DFT results

[DFT-PBEsol] trigonal IrGe4 [P3121, No. 152], ruthenium on the iridium site, 1 in every 6 substituted: substitution energy = 0.37 eV
[MACE-MPA-0 (machine-learned potential)] tetragonal YIr4B4 [P42/n, No. 86], sulfur on the boron site, 1 in every 16 substituted: substitution energy = 1.32 eV
[r2SCAN+SOC] AgCu2PS4 [Pmn21], Au substituting for Ag, 1 in 4 (remark: doubtful: it includes the strain energy of another functional's geometry): substitution energy = 0.75 eV
[DFT-r2SCAN] CaPd6As4 [P-6m2], Si substituting for As (9-fold site), 1 in 12: substitution energy = -0.86 eV
[DFT-PBEsol] pyrochlore Ca2Sb2O7, bismuth on the antimony site, 1 in every 8 substituted: substitution energy = 2.44 eV
[DFT-PBEsol] ZnGa2SiAs4 [I-42m], Cd substituting for Ga, 1 in 10: substitution energy = 1.13 eV
[DFT-r2SCAN] cubic MgHfNiCu [F-43m, No. 216], manganese on the copper site, 1 in every 8 substituted: substitution energy = 0.99 eV
[DFT-HSE06] tetragonal MgCo2P2 [I4/mmm, No. 139], calcium on the magnesium site, 1 in every 5 substituted (remark: doubtful: it includes the strain energy of another functional's geometry): substitution energy = -0.82 eV